the gas-phase dissociative electron attachment e⁻ + AsMe2(NHtBu) → AsMe2 + NHtBu⁻ / CCSD(T)//ωB97X-D3(BJ) (remark: not checked against measurements) / thermochemical threshold energy at 0 K: 1.96 eV
gas-phase protolysis Ru(Me-amd)2(CO)2 + (CH3)2NNH2 → Ru(CH3N(CH3)NH)(Me-amd)(CO)2 + HMe-amd, HMe-amd: N,N'-dimethylacetamidine, Me-amd: N,N'-dimethylacetamidinate / ωB97X-D3(BJ) / Ru-N distance (new bond in the first product): 2.05 Å / Ru-N Mayer bond order (new bond in the first product): 1.10 / Hirshfeld charge on the Ru in the first product: 0.39 e / H-N distance (new bond in the second product): 1.00 Å / H-N Mayer bond order (new bond in the second product): 0.97
SiH2Cl2 adsorbed on fluorinated bixbyite In2O3(111), with 10.1 F per nm², coverage 0.56 per nm², intact / r²SCAN+rVV10 (remark: one of several forms of this termination; at best metastable, as a reacted form is lower in r2SCAN+rVV10) / net Bader charge on the adsorbate: 0.14 e / vacuum level shift on adsorption: 0.13 eV
gas-phase reaction Ru(C2H5)Cp(CO)2 + Si(OH)(OSiH3)3 → Ru(C2H5)(OH)(CO)2 + Si(OSiH3)3(cyclo[CHCHCHCHCH]), second reactant: a molecular model of a lone silanol; surface modeled: silica / r²SCAN-D4//ωB97X-D3(BJ) (remark: not checked against measurements; another of the model's groups binds in the highest saddle, which may lie too low) / transition-state enthalpy at 298 K (relative to the separated reactants, singlet path, step 1 of 2): 137.3 kJ/mol
In-Ga-Zn oxide (amorphous, 5:1:6 metal atomic ratio), In atom (neighbours O at 2.12, 2.12, 2.20, 2.23, 2.27 and 2.30 Å; nearest metal Zn at 2.83 Å), defect-free, melt-quenched sample 5 / r2SCAN (remark: not checked against measurements; a learned potential made the glass) / initial-state In 1s binding-energy shift (relative to its element's mean in the defect-free film): -0.13 eV
substitutional Mn on the Ni sublattice at the Σ7 (321)/[-111] STGB in CsCl-type NiAl, solute on the Ni site 3.5 Å away from the interface plane, boundary area of 0.92 nm² per solute atom / r2SCAN (remark: not checked against measurements) / segregation energy from a substitutional site in bulk NiAl (negative if bound): -0.06 eV
amorphous In-Ga-Zn oxide (In:Ga:Zn = 1:1:4), O atom (bonded to 4 Zn; 2.80 Å from the defect) at an O vacancy holding one H (charge +1; as H on metal; the missing O was bonded to 1 In, 1 Ga and 2 Zn; nearest metals Ga at 1.8 Å, Zn at 2.0 Å, In at 2.5 Å, Zn at 2.6 Å and Ga at 3.2 Å) / HSE06 on r²SCAN geometries (remark: such values missed their lab check; a learned potential made the glass) / quadrupole coupling C_Q of ¹⁷O: 3.14 MHz
tetragonal ordered In0.5Al0.5P (space group P-4m2, tetragonal), chromium in an interstitial position, Δμi = 0 for all elements, relative to the elemental phases / HSE06 (remark: a lower state may be missing; a hybrid suits this metal reservoir poorly; not checked against measurements) / formation energy with Fermi level in mid gap: 1.12 eV / most stable charge with Fermi level in mid gap: 1 e / formation energy with Fermi level at valence band top (charge +2): -0.20 eV / formation energy with Fermi level at valence band top (charge +1): -0.01 eV / formation energy with Fermi level at valence band top (charge 0): 2.23 eV
In-Ga-Zn oxide (amorphous, 3:1:2 metal atomic ratio), O atom (bonded to 2 In and 2 Ga; 3.97 Å from the defect) at an O vacancy holding one H (charge -1; as H on metal; the missing O was bonded to 1 In and 3 Zn; nearest metals Zn at 1.7 Å, Zn at 1.9 Å, In at 2.0 Å, Zn at 2.1 Å and Zn at 3.3 Å) / HSE06 on r²SCAN geometries (remark: such values missed their lab check; a learned potential made the glass; it may ionize in a larger cell; metals trap two of the electrons, and in HSE06 such forms are almost never as stable as charge +1) / quadrupole coupling C_Q of ¹⁷O: 3.83 MHz
amorphous sp²-bonded BN, reaction B-N + H2S → B-SH + H-N of one molecule with one B-N bond, at one 1.51 Å bond picked as typical, with the attacked B bonded to 3 N, and the leaving N to 3 B at angles of 102° and 125° to the bond / transition-state theory on r²SCAN+rVV10 (remark: not checked against measurements; the glass is a bond-switching model; may be several orders of magnitude too high; the highest of 3 saddles; rough, as the saddle's unstable mode wasn't resolved; a higher saddle may lie on the way; no tunnelling or back reaction) / log10 of the rate constant in s⁻¹ (once the molecule is beside the bond, 25 °C): -39.6 / log10 of the rate per bond in s⁻¹ (in equilibrium with the gas at 1 bar, 25 °C): -46.5
HfZrO4 (space group Pc), La on Hf's site next to interstitial H, polar orthorhombic phase, Hf and Zr in alternate (001) planes, charge 0, atom: O with 1 H at 0.98 Å, 1 Hf at 2.11 Å, 1 Zr at 2.28 Å and 1 La at 2.46 Å, 1.0 Å from the defect / PBEsol ΔSCF on r²SCAN geometries (remark: such values missed their lab check) / core-level O 1s binding-energy shift (relative to the same site in the perfect crystal): 2.00 eV / core-level O 1s binding-energy shift (relative to the mean over O's sites in the perfect crystal): 1.77 eV
theta-Al2O3 (space group C2/m, monoclinic), hafnium-silicon pair (Hf(Al)–Si(Al)), charge -1, spin 1/2, on the Al site with 4 O at a mean 1.77 Å and the Al site with 6 O at a mean 1.93 Å, about Cs symmetry, nucleus: Si with 4 O at 1.68 to 2.11 Å, part of the defect, 2.63 Å from the atom with the most spin / PBEsol on HSE06 geometries / net spin on the atom (in its Voronoi cell): 0.018 electrons